Simulation summary

Formula; Symmetry; Case; Theory; Result; expt.
barium hafnium iridium silicide BaHfIr₆Si₄; P6/mmm; -; MACE-MPA-0 (machine-learned potential); volume 16.7 Å3/atom; -
spinel Na₂MoO₄; -; +1.5% (111) biaxial strain; PBE0@PBE; computed Eg^dir 6.906 eV; unstrained Na2MoO4 (Fd-3m): optical gap 4.57 eV (absorption edge from [F(R)hv]^2 plot, UV-Vis diffuse reflectance)
TaNbS₂Te₂; P6̄m2; -; PBE+D3(BJ); "ρ_calc 7.604 g/cm^3; average nearest-neighbor distance ⟨dNN⟩ 2.639 angstrom; length of lattice vector a 3.378 angstrom; c-axis length 13.11 angstrom; average of the 6 shortest interatomic distances from the Nb site 2.794 angstrom"; -
barium scandium hafnium oxide BaSc₂HfO₆; R32; -; PBE+U+D3(BJ)-ATM; volume 13.2 Å3/atom; -
Hf2Ta3Nb2C7; I4mm; +2% biaxial strain in the (001) plane; GGA-PBEsol; "length of lattice vector a 3.236 angstrom; c-axis length 31.20 angstrom; ρ_calc 11.89 g/cm^3; average nearest-neighbor distance ⟨dNN⟩ 2.210 angstrom; distance from hafnium to the closest atom in its first coordination shell 2.248 angstrom; largest Hf–ligand distance in the first coordination shell 2.288 angstrom"; -
indium gallium aluminum antimonide In₂GaAlSb₄; Pmm2; ε_[010] = +3%, uniaxial; GGA-PBE; computed VBM–CBM gap 0.00 eV; -
PbMnPAs; P3m1; -; GGA-PBEsol; "ρ_calc 7.559 g/cm^3; average nearest-neighbor distance ⟨dNN⟩ 2.395 angstrom; length of lattice vector a 3.484 angstrom; c-axis length 7.692 angstrom; average of the 4 shortest interatomic distances from the Mn site 2.195 angstrom"; -
BiSbI₆; -; atomically thin sheet; HSE; conduction band minimum below the vacuum level 3.94 eV; -